Computed values

An Au_Ti center in anatase (titania) was studied in DFT (r2SCAN) (remark: the spin is unsure), where its number of unpaired electrons in the +1 charge state equals 0.0, its number of unpaired electrons in the 0 charge state equals 1, its number of unpaired electrons in the -1 charge state equals 0.0, its number of unpaired electrons in the -3 charge state equals 0.0 and its m_loc(Au), q = 0, PAW-sphere projection equals 0.40 μB.

Within ωB97M-V//ωB97X-D3(BJ), the gas-phase dissociative electron attachment e⁻ + SiMeBr3 → SiMeBr2⁻ + Br (remark: not checked against measurements) is found to have a thermochemical threshold at 0 K of 1.46 eV.